{"formula": "β-silicon nitride", "case": "Rh_Si center, charge state +1", "xc": "HSE06", "remark": "its small supercell probably lowers the symmetry", "on-site force constant of Rh (softest direction) [eV/Å²]": 19.4, "on-site force constant of Rh (intermediate direction) [eV/Å²]": 33.9, "on-site force constant of Rh (stiffest direction) [eV/Å²]": 45.5}